DFT results

A Ga atom (bonded to 4 O at 1.83 to 1.89 Å) in amorphous InGaZnO4 of low density (5.53 g/cm³) (defect-free, quenched sample 2) was studied in r2SCAN (remark: such values missed their lab check; a learned potential made the glass), where its ⁷¹Ga quadrupolar coupling constant C_Q equals -15.9 MHz and its EFG asymmetry parameter η equals 0.55.